Calculated properties

Formula	Space group	Functional	NiAl–CoAl mixing energy (Pm3̄m endmembers as reference) [meV atom⁻¹]
CoNiAl2	P4/mmm	SevenNet-0 (machine-learned potential)	2.766